SnGe₂Se₂Te (space group Cmc2₁), (110) surface plane, 11.4 Å thin film by HSEsol => VBM depth below vacuum 4.76 eV
HfNa₂I₆ (space group R3̄), free-standing 2D crystal, layer count 3 by mBEEF => VBM depth below vacuum 7.03 eV